Cu5AuZn4 (space group P4/mmm) by r2SCAN meta-GGA -> average Cu Bader charge -0.06 e, average Au Bader charge -0.44 e, average Zn Bader charge 0.19 e